Computed values

DFT-PBEsol predicts that the band of the O-H stretch of weakly hydrogen-bonded OH bonded to Si (the 2nd highest in wavenumber of 3 such; one mode per cell) at the reacting site after the step Zr-O-H* + HfCl4 → Zr-O-HfCl3* + HCl (earlier: ZrCl4 binds at O-H and loses Cl as HCl, then H2O replaces the grafted group's Cl with OH, releasing HCl (three times)) on (101) surface of α-cristobalite SiO2 with 4.9 Q³ silanols/nm² (1.6 nm² surface cell) (remark: not checked against measurements; the product may have lower forms) has an integrated IR absorption intensity per cell, polarised along the surface normal of 220 km/mol.